Calculated properties

GFN1-xTB (tight binding) gives ordered Sn0.5Ge0.5 in No. 194 a structural energy difference relative to the I-4m2 form of -16.80 meV/atom.
LDA (VWN) gives SiPb in No. 194 (remark: doubtful: it includes the strain energy of another functional's geometry) a structural energy difference relative to the I-4m2 form of 26.62 meV/atom.
GFN1-xTB (tight binding) gives wurtzite SiGe in P63mc a structural energy difference relative to the I-4m2 form of -411.0 meV/atom.